First-principles data

According to DFT-PBE, trigonal MgZnSSe (P3m1) (-1.5% isotropic strain within the (0001) plane) has a lattice constant a of 3.973 Å, a lattice constant c of 6.708 Å, a density of 3.635 g/cm³, a mean distance to the nearest neighbour of 2.440 Å, a shortest distance from Se to its first shell of neighbours of 2.473 Å and a longest distance from Se to its first shell of neighbours of 2.513 Å. At the DFT-PBE level, orthorhombic KLaTi2O6 (Amm2) (-1% uniaxial strain parallel to [001]) shows a lattice constant a of 7.888 Å, a lattice constant b of 5.584 Å, a lattice constant c of 5.549 Å, a density of 5.024 g/cm³, a mean distance to the nearest neighbour of 2.074 Å and a shortest distance from Ti to its first shell of neighbours of 1.906 Å. According to DFT-PBEsol, hexagonal NaLiS2 (P6_3/mmc) (+1.6% uniaxial strain parallel to [1-100]) has a lattice constant a of 4.174 Å, a lattice constant c of 10.29 Å, a density of 2.033 g/cm³, a mean distance to the nearest neighbour of 2.426 Å, a shortest distance from Li to its first shell of neighbours of 2.611 Å and a longest distance from Li to its first shell of neighbours of 2.647 Å. According to DFT-PBEsol, Cr3O (P-31c) has a lattice constant a of 4.541 Å, a lattice constant c of 8.904 Å, a density of 7.184 g/cm³, a mean distance to the nearest neighbour of 1.981 Å, a shortest distance from O to its first shell of neighbours of 1.978 Å and a longest distance from O to its first shell of neighbours of 2.001 Å.